Relaxed structures from a DFT study of Sn on Zn's site at the perfect basal screw dislocation in ZnO (P63mc)

They can include metastable forms and reference structures, such as a clean host or a free molecule. Learned potentials proposed many of the starting structures, and made any amorphous part.

The defect in the dipole's cell (O288SnZn287, charge +1, net moment 0.9 μB), relaxed in r2SCAN:
576
Lattice="16.8602 -15.5683 1.6174 16.7856 15.5684 -1.618 0 0 12.941" pbc="T T T"
O 23.584 7.46 -0.685
Zn 10.49 8.103 -0.644
O 12.35 7.483 -0.46
Zn 21.726 8.107 -0.494
O 21.729 10.081 -0.471
Zn 12.368 10.676 -0.459
O 21.719 4.891 -0.399
Zn 12.363 5.503 -0.395
O 17.983 7.478 -0.392
Zn 16.114 8.093 -0.38
O 16.12 10.069 -0.378
Zn 17.988 10.695 -0.379
O 16.113 4.88 -0.307
Zn 17.979 5.506 -0.312
O 17.981 12.67 -0.295
Zn 16.117 13.282 -0.282
O 12.34 2.29 -0.189
O 17.959 2.281 -0.154
Zn 21.672 2.93 -0.242
Zn 16.09 2.909 -0.14
O 16.118 -0.308 0.113
O 21.726 -0.318 0.148
Zn 17.977 0.314 0.085
Zn 12.38 0.328 0.187
Zn 23.524 0.372 0.17
O 3.933 2.295 0.212
Zn 30.12 2.907 0.195
Zn 16.113 -2.28 0.286
O 12.382 -2.901 0.377
Zn 21.708 -2.298 0.371
O 10.536 -0.289 0.411
O 26.301 2.2 0.38
Zn 7.715 2.883 0.462
Zn 23.595 -4.888 0.634
O 23.583 -2.892 0.575
Zn 10.529 -2.253 0.58
O 7.714 4.864 0.59
Zn 26.37 5.495 0.615
O 10.522 -5.495 0.677
Zn 24.515 8.107 0.932
O 27.348 -5.47 0.973
Zn 6.802 -4.845 0.961
O 6.796 -2.869 1.009
O 24.536 4.844 1.017
Zn 9.548 5.496 1.01
O 9.543 7.485 0.976
Zn 27.354 -2.317 1.072
Zn 24.516 2.888 1.114
O 20.786 7.49 1.126
O 13.317 10.063 1.146
Zn 20.79 10.704 1.147
Zn 4.935 -2.263 1.226
O 13.307 4.887 1.223
Zn 20.776 5.523 1.216
O 15.175 7.474 1.239
Zn 13.309 8.082 1.154
Zn 18.917 8.105 1.227
O 18.923 10.079 1.239
Zn 15.189 10.68 1.243
O 29.201 -2.902 1.277
Zn 6.784 0.368 1.29
O 9.489 2.263 1.253
O 18.918 4.884 1.308
Zn 15.177 5.498 1.312
O 15.183 12.657 1.337
Zn 18.918 13.295 1.325
O 4.943 -0.289 1.438
O 27.314 -0.292 1.405
O 20.751 2.278 1.384
Zn 13.288 2.916 1.431
O 32.969 -0.313 1.505
Zn 1.193 0.32 1.503
Zn 29.242 0.311 1.475
O 15.154 2.289 1.48
Zn 18.881 2.916 1.464
O 18.899 -0.319 1.715
Zn 15.184 0.319 1.731
Zn 20.735 0.328 1.729
O 15.186 -13.297 1.761
Zn 18.933 -12.653 1.761
O 13.324 -0.3 1.81
O 29.166 2.258 1.821
Zn 4.878 2.926 1.832
O 18.936 -10.681 1.923
Zn 15.195 -10.068 1.93
O 15.182 -2.902 1.907
Zn 18.905 -2.292 1.903
Zn 27.335 2.912 1.927
O 13.325 -10.702 2.028
Zn 20.802 -10.059 2.004
O 15.183 -8.097 2.003
Zn 18.923 -7.476 2.002
O 18.921 -5.499 1.992
Zn 15.184 -4.875 1.999
O 20.778 -2.916 1.988
Zn 13.316 -2.27 1.993
O 24.551 -0.325 2.002
Zn 9.549 0.348 2.018
O 20.796 -8.082 2.098
Zn 13.318 -7.471 2.089
O 13.319 -5.5 2.1
Zn 20.786 -4.897 2.072
O 6.71 2.269 2.052
O 9.575 -2.878 2.201
Zn 24.482 -2.37 2.204
O 27.317 4.834 2.236
Zn 6.757 5.488 2.211
O 9.583 -8.109 2.274
Zn 24.549 -7.463 2.295
O 24.551 -5.462 2.272
Zn 9.586 -4.851 2.291
O 7.735 -5.488 2.58
Zn 26.402 -4.861 2.59
Zn 7.745 -2.233 2.633
O 10.506 4.876 2.626
Zn 23.586 5.495 2.629
O 23.585 7.462 2.552
Zn 10.491 8.104 2.59
O 26.367 -2.817 2.721
Zn 21.726 8.109 2.745
O 3.997 -2.889 2.84
O 23.529 2.258 2.783
O 21.723 4.894 2.836
Zn 12.363 5.505 2.84
O 12.354 7.488 2.775
O 17.985 7.478 2.845
O 21.729 10.083 2.765
Zn 12.397 10.637 2.78
Zn 30.188 -2.302 2.884
O 7.792 -0.261 2.866
Zn 10.484 2.911 2.87
O 16.116 4.878 2.929
Zn 17.981 5.506 2.928
Zn 16.116 8.091 2.858
O 16.12 10.067 2.861
Zn 17.989 10.695 2.859
O 17.985 12.67 2.942
O 12.339 2.29 3.046
Zn 21.666 2.94 2.992
Zn 16.12 13.281 2.959
O 2.133 -0.3 3.118
O 30.177 -0.328 3.078
Sn 26.215 0.174 3.091
Zn 3.996 0.342 3.062
Zn 32.053 0.31 3.126
O 17.964 2.281 3.088
Zn 16.095 2.907 3.099
Zn 17.979 0.314 3.341
O 17.993 -13.283 3.378
Zn 16.131 -12.663 3.377
O 16.118 -0.306 3.355
O 21.637 -0.345 3.376
Zn 12.379 0.328 3.424
O 3.932 2.293 3.446
Zn 30.118 2.914 3.434
O 16.127 -10.695 3.548
Zn 17.996 -10.065 3.54
O 17.981 -2.904 3.526
Zn 16.11 -2.278 3.525
Zn 23.369 0.397 3.471
O 21.748 -10.668 3.622
Zn 12.393 -10.064 3.643
O 17.988 -8.091 3.622
Zn 16.119 -7.471 3.62
O 16.117 -5.498 3.62
Zn 17.984 -4.88 3.61
O 12.382 -2.9 3.613
Zn 21.684 -2.321 3.619
O 10.536 -0.289 3.647
O 26.324 2.152 3.582
O 12.377 -8.1 3.708
Zn 21.739 -7.481 3.715
O 21.734 -5.495 3.698
Zn 12.385 -4.87 3.715
Zn 7.715 2.881 3.696
Zn 10.528 -2.252 3.815
O 7.713 4.862 3.824
O 23.607 -8.093 3.911
Zn 10.519 -7.461 3.892
O 10.521 -5.491 3.912
Zn 23.587 -4.888 3.902
O 23.566 -2.888 3.855
Zn 26.376 5.495 3.852
O 27.36 -5.463 4.198
Zn 6.801 -4.843 4.197
O 6.796 -2.867 4.244
O 24.544 4.831 4.249
Zn 9.549 5.488 4.244
O 9.548 7.476 4.207
Zn 24.517 8.11 4.169
Zn 27.431 -2.428 4.363
Zn 24.484 2.89 4.391
O 20.789 7.484 4.363
Zn 13.311 8.073 4.399
O 13.322 10.051 4.4
Zn 20.79 10.705 4.384
O 29.277 -2.944 4.511
Zn 4.934 -2.263 4.462
Zn 6.784 0.367 4.525
O 9.488 2.262 4.487
O 13.307 4.885 4.456
O 18.924 4.88 4.544
Zn 15.178 5.494 4.548
Zn 20.782 5.517 4.461
O 15.179 7.47 4.475
Zn 18.92 8.103 4.464
O 18.924 10.077 4.476
Zn 15.191 10.676 4.484
O 27.46 -0.384 4.577
O 20.767 2.271 4.622
O 15.194 12.652 4.579
Zn 18.918 13.295 4.564
O 4.941 -0.289 4.673
O 32.975 -0.313 4.745
Zn 1.2 0.32 4.74
Zn 29.334 0.318 4.716
O 15.154 2.289 4.717
Zn 13.289 2.914 4.665
Zn 18.897 2.911 4.704
O 24.78 -0.236 4.943
O 15.185 -13.294 4.997
Zn 18.933 -12.652 4.995
O 13.324 -0.3 5.047
O 18.916 -0.314 4.967
Zn 15.184 0.32 4.973
Zn 20.756 0.325 5.021
O 15.181 -2.901 5.146
Zn 18.903 -2.288 5.148
O 29.158 2.258 5.055
Zn 4.877 2.923 5.067
O 18.936 -10.68 5.158
Zn 15.197 -10.066 5.165
Zn 20.803 -10.057 5.241
O 15.183 -8.096 5.238
Zn 18.925 -7.475 5.239
O 18.922 -5.498 5.23
Zn 15.183 -4.874 5.237
O 20.773 -2.91 5.248
Zn 13.315 -2.27 5.23
O 13.325 -10.699 5.26
O 20.798 -8.08 5.338
Zn 13.318 -7.469 5.326
O 13.319 -5.499 5.336
Zn 20.786 -4.892 5.32
Zn 9.548 0.347 5.253
O 6.71 2.268 5.287
Zn 27.33 2.898 5.277
O 9.574 -2.877 5.437
Zn 24.58 -2.267 5.415
Zn 6.756 5.48 5.448
O 9.583 -8.111 5.508
Zn 24.548 -7.484 5.532
O 24.556 -5.493 5.505
Zn 9.587 -4.849 5.527
O 27.318 4.838 5.464
O 7.735 -5.487 5.815
Zn 26.403 -4.899 5.839
O 23.586 7.459 5.784
Zn 10.494 8.08 5.83
O 26.39 -2.894 5.94
Zn 7.745 -2.233 5.869
O 10.505 4.872 5.862
Zn 23.591 5.493 5.87
O 23.548 2.206 6.01
O 12.358 7.472 6.015
Zn 21.728 8.109 5.981
O 21.73 10.082 6.001
Zn 12.376 10.658 6.016
O 3.998 -2.888 6.077
Zn 30.197 -2.306 6.146
O 7.791 -0.261 6.102
Zn 10.483 2.907 6.106
O 21.734 4.869 6.069
Zn 12.365 5.494 6.078
O 17.987 7.475 6.081
Zn 16.117 8.088 6.095
O 16.123 10.064 6.102
Zn 17.99 10.693 6.097
Zn 21.704 2.905 6.238
O 16.117 4.878 6.165
Zn 17.983 5.502 6.163
O 17.986 12.668 6.181
Zn 16.121 13.28 6.204
O 30.197 -0.333 6.333
Zn 3.998 0.341 6.299
Zn 26.422 0.306 6.253
O 12.339 2.289 6.281
O 17.966 2.282 6.322
Zn 16.098 2.907 6.335
O 2.135 -0.301 6.357
Zn 32.065 0.309 6.375
O 17.996 -13.283 6.612
Zn 16.135 -12.661 6.612
O 16.126 -0.306 6.593
O 21.814 -0.316 6.583
Zn 17.985 0.317 6.587
Zn 12.378 0.328 6.66
Zn 23.649 0.326 6.687
O 3.933 2.292 6.682
Zn 30.123 2.906 6.68
O 16.129 -10.692 6.783
Zn 17.997 -10.063 6.776
Zn 17.985 -4.878 6.849
O 12.38 -2.901 6.85
O 17.98 -2.903 6.769
Zn 16.111 -2.278 6.764
Zn 21.741 -2.295 6.841
O 26.322 2.216 6.85
O 21.747 -10.672 6.857
Zn 12.395 -10.065 6.88
O 12.377 -8.1 6.943
O 17.989 -8.089 6.859
Zn 16.12 -7.471 6.856
O 16.119 -5.497 6.856
O 21.756 -5.487 6.931
O 10.535 -0.289 6.882
Zn 7.714 2.876 6.932
Zn 21.749 -7.472 6.952
Zn 12.383 -4.872 6.952
O 23.623 -2.857 7.039
Zn 10.518 -7.465 7.129
O 10.521 -5.495 7.147
Zn 23.609 -4.855 7.119
Zn 10.527 -2.253 7.052
O 7.712 4.855 7.061
Zn 26.372 5.482 7.093
O 23.608 -8.104 7.15
O 27.363 -5.5 7.438
Zn 6.802 -4.843 7.434
O 9.543 7.467 7.447
Zn 24.518 8.104 7.405
O 6.795 -2.867 7.48
O 24.538 4.823 7.482
Zn 9.547 5.482 7.482
Zn 27.385 -2.314 7.569
Zn 24.531 2.86 7.616
O 20.79 7.477 7.595
Zn 13.308 8.08 7.632
O 13.313 10.058 7.633
Zn 20.79 10.704 7.62
O 29.235 -2.931 7.742
Zn 4.934 -2.263 7.699
O 9.488 2.261 7.723
O 13.308 4.881 7.695
Zn 20.787 5.507 7.687
O 15.176 7.472 7.711
Zn 18.922 8.1 7.699
O 18.925 10.074 7.713
Zn 15.182 10.679 7.718
O 27.422 -0.344 7.785
Zn 6.783 0.365 7.762
O 20.77 2.262 7.85
O 18.926 4.876 7.778
Zn 15.176 5.496 7.783
O 15.173 12.655 7.814
Zn 18.918 13.295 7.802
O 4.941 -0.29 7.911
Zn 13.289 2.911 7.902
Zn 18.906 2.906 7.937
O 32.982 -0.315 7.992
Zn 1.203 0.321 7.98
Zn 29.266 0.307 7.951
O 15.154 2.287 7.95
O 15.191 -13.293 8.23
Zn 18.935 -12.652 8.23
O 18.969 -0.311 8.185
Zn 15.183 0.319 8.207
Zn 20.834 0.31 8.208
O 13.324 -0.301 8.282
O 24.665 -0.282 8.347
O 29.165 2.264 8.293
Zn 4.878 2.923 8.302
O 18.938 -10.679 8.393
Zn 15.197 -10.067 8.401
O 15.179 -2.901 8.382
Zn 18.931 -2.285 8.374
O 13.327 -10.702 8.494
Zn 20.804 -10.056 8.474
O 15.183 -8.096 8.473
Zn 18.93 -7.471 8.473
O 18.936 -5.493 8.463
Zn 15.183 -4.874 8.472
Zn 20.801 -4.881 8.547
O 20.805 -2.899 8.461
Zn 13.314 -2.271 8.466
Zn 9.547 0.347 8.489
O 6.71 2.267 8.525
Zn 27.316 2.888 8.486
O 20.801 -8.079 8.568
Zn 13.319 -7.471 8.562
O 13.319 -5.5 8.571
O 9.583 -8.118 8.743
O 24.557 -5.487 8.73
O 9.574 -2.88 8.672
Zn 24.575 -2.265 8.664
O 27.321 4.842 8.706
Zn 6.757 5.483 8.681
Zn 24.549 -7.476 8.764
Zn 9.587 -4.853 8.763
O 23.585 7.453 9.019
O 7.735 -5.491 9.05
Zn 26.41 -4.884 9.058
Zn 7.745 -2.234 9.105
O 10.505 4.871 9.1
Zn 23.588 5.48 9.098
Zn 10.492 8.086 9.062
O 26.393 -2.897 9.165
O 23.538 2.235 9.243
O 12.356 7.476 9.249
Zn 21.729 8.103 9.213
O 21.731 10.078 9.235
Zn 12.367 10.669 9.245
O 3.997 -2.889 9.314
O 7.792 -0.262 9.338
Zn 10.483 2.907 9.342
O 21.726 4.874 9.305
Zn 12.364 5.498 9.312
O 17.984 7.476 9.314
Zn 16.115 8.092 9.329
O 16.117 10.068 9.335
Zn 17.986 10.694 9.329
Zn 30.171 -2.301 9.368
Zn 26.4 0.306 9.376
O 16.116 4.878 9.4
Zn 17.982 5.502 9.393
O 17.976 12.67 9.415
Zn 16.109 13.281 9.434
Zn 3.997 0.343 9.537
O 12.338 2.288 9.517
O 17.965 2.278 9.55
Zn 21.697 2.907 9.469
O 2.135 -0.301 9.598
O 30.18 -0.329 9.566
Zn 32.044 0.309 9.607
Zn 16.098 2.907 9.567
O 17.997 -13.282 9.848
O 16.138 -0.306 9.82
O 21.778 -0.314 9.844
Zn 18.003 0.311 9.794
Zn 16.135 -12.662 9.85
Zn 12.377 0.327 9.895
Zn 23.616 0.333 9.928
O 3.933 2.294 9.919
Zn 30.118 2.904 9.911
O 16.13 -10.692 10.018
Zn 17.998 -10.063 10.01
O 17.99 -2.902 9.989
Zn 16.119 -2.279 9.993
O 21.748 -10.671 10.091
Zn 12.394 -10.071 10.116
O 17.991 -8.089 10.09
Zn 16.122 -7.471 10.09
O 16.124 -5.497 10.089
Zn 17.989 -4.877 10.077
O 12.379 -2.903 10.085
Zn 21.74 -2.29 10.078
O 10.534 -0.29 10.117
O 26.313 2.212 10.087
O 12.379 -8.102 10.178
Zn 21.748 -7.474 10.184
O 21.753 -5.491 10.164
Zn 12.383 -4.874 10.187
Zn 7.714 2.881 10.168
Zn 23.61 -4.865 10.347
O 23.613 -2.876 10.286
Zn 10.527 -2.253 10.287
O 7.713 4.861 10.297
Zn 26.373 5.484 10.326
O 23.609 -8.101 10.383
Zn 10.519 -7.471 10.363
O 10.521 -5.498 10.382
Zn 24.517 8.101 10.638
O 27.356 -5.496 10.672
Zn 6.802 -4.846 10.669
O 6.796 -2.87 10.715
O 24.537 4.836 10.721
Zn 9.549 5.487 10.718
O 9.546 7.473 10.685
Zn 27.364 -2.294 10.783
Zn 24.529 2.87 10.829
O 20.787 7.482 10.829
Zn 4.936 -2.262 10.934
O 13.307 4.883 10.93
Zn 20.78 5.513 10.917
O 15.171 7.476 10.945
Zn 13.304 8.088 10.864
Zn 18.919 8.102 10.932
O 13.305 10.069 10.865
O 18.924 10.076 10.944
Zn 20.79 10.703 10.852
O 29.214 -2.92 10.977
O 27.378 -0.325 11.004
Zn 6.785 0.368 10.997
O 9.488 2.263 10.96
O 18.919 4.88 11.013
Zn 15.175 5.499 11.016
Zn 15.178 10.682 10.951
O 15.16 12.661 11.049
Zn 18.919 13.296 11.031
O 4.944 -0.289 11.146
O 20.756 2.272 11.086
Zn 13.288 2.913 11.136
O 32.966 -0.315 11.228
Zn 1.189 0.319 11.216
Zn 29.231 0.309 11.167
O 15.154 2.287 11.182
Zn 18.891 2.91 11.168
O 18.939 -0.313 11.421
Zn 15.185 0.318 11.431
Zn 20.792 0.32 11.436
O 15.19 -13.292 11.467
Zn 18.934 -12.653 11.467
O 13.325 -0.301 11.514
O 29.159 2.265 11.529
Zn 4.879 2.926 11.538
O 18.937 -10.68 11.628
Zn 15.196 -10.069 11.637
O 15.183 -2.902 11.61
Zn 18.92 -2.287 11.606
O 24.624 -0.286 11.643
O 13.328 -10.702 11.733
Zn 20.803 -10.059 11.708
O 15.184 -8.097 11.707
Zn 18.928 -7.473 11.707
O 18.93 -5.496 11.696
Zn 15.184 -4.875 11.704
O 20.792 -2.905 11.69
Zn 13.317 -2.271 11.698
Zn 9.548 0.348 11.725
Zn 27.309 2.891 11.69
O 20.799 -8.082 11.801
Zn 13.319 -7.473 11.796
O 13.32 -5.501 11.805
Zn 20.795 -4.886 11.776
O 6.711 2.269 11.76
O 9.574 -2.881 11.908
Zn 24.557 -2.267 11.9
O 27.319 4.839 11.946
Zn 6.758 5.489 11.918
O 9.583 -8.115 11.98
Zn 24.551 -7.479 11.996
O 24.557 -5.489 11.967
Zn 9.586 -4.854 11.997
O 7.735 -5.492 12.285
Zn 26.406 -4.875 12.285
Zn 7.746 -2.234 12.34
O 10.505 4.875 12.336
Zn 23.583 5.488 12.33
O 26.385 -2.879 12.405
O 3.997 -2.89 12.546
O 23.52 2.264 12.477
Zn 30.159 -2.299 12.593
O 7.793 -0.262 12.573
Zn 26.355 0.337 12.555
Zn 10.485 2.91 12.578
O 2.135 -0.301 12.827
O 30.138 -0.324 12.801
Zn 3.997 0.344 12.769
Zn 32.02 0.304 12.838
O 17.995 -13.283 13.084
Zn 16.133 -12.664 13.085
Zn 17.996 -10.065 13.245
O 17.983 -2.906 13.222
O 16.128 -10.695 13.255
O 21.75 -10.667 13.327
Zn 12.391 -10.071 13.35
O 17.989 -8.091 13.325
Zn 16.12 -7.472 13.325
O 16.119 -5.499 13.324
Zn 17.985 -4.881 13.311
O 12.378 -8.103 13.414
Zn 21.742 -7.483 13.418
O 21.74 -5.499 13.398
Zn 12.384 -4.872 13.421
O 23.61 -8.091 13.622
Zn 10.519 -7.466 13.596
